MnFe$_{3}$ (C2/m), uniaxial strain ε = +3% along [001] / PET-OMat-S (machine-learned potential) / V/N 11 Å³/atom
KAg$_{2}$AsO$_{4}$ (I$\bar{4}$2m) / PBEsol / formation enthalpy -1.0 eV per atom
B3 ZnO, (111) plane strained biaxially by +3% / BLYP / orientationally averaged effective hole mass (harmonic average) 0.406 mₑ / E$_{strained}$ − E$_{unstrained}$ 14.63 meV atom⁻¹ / mean in-plane stress σ$_{∥}$ (positive = tensile) 6.552 GPa; vs expt.: unstrained ZnO (wurtzite, P63mc): hole mass 0.59 m_e
LaLuO$_{3}$ (I4/mcm) / PBE (remark: without LO-TO splitting) / highest Γ-point phonon frequency 741 cm^-1